First-principles data

Within PET-OMAD-S (machine-learned potential), GaTe (P63/mmc) (remark: doubtful: it includes the strain energy of another functional's geometry) is found to have a formation energy of -0.2 eV per atom. When GaTe (C2/m) is measured, the formation enthalpy is -78 kJ/mol (298 K, calorimetry). HfSSe (P-6m2) was studied in PET-OMat-S (machine-learned potential) (remark: doubtful: it includes the strain energy of another functional's geometry), where its formation energy equals -1.2 eV per atom.